First-principles data

single Mg atom adsorbed at an A-type, square-microfaceted step of Ru(0001) by PBEsol (remark: the same calculation in r2SCAN+rVV10 missed its lab check on barriers) -> hopping barrier on the upper terrace 0.064 eV, hopping barrier along the step's foot 0.287 eV, barrier for descending the step by a hop, from its upper edge 0.282 eV, Ehrlich-Schwoebel barrier by a hop (descent saddle less terrace saddle) 0.472 eV
a single Nb adatom at a close-packed step of Rh(100) by PBEsol (remark: the same calculation in r2SCAN+rVV10 missed its lab check on barriers) -> hopping barrier on the upper terrace 1.139 eV, hopping barrier along the step's foot 0.840 eV, barrier for descending the step by a hop, from its upper edge 1.836 eV, Ehrlich-Schwoebel barrier by a hop (descent saddle less terrace saddle) 1.004 eV, barrier for descending the step by exchange, from its upper edge 0.770 eV, Ehrlich-Schwoebel barrier by exchange (descent saddle less terrace saddle) -0.062 eV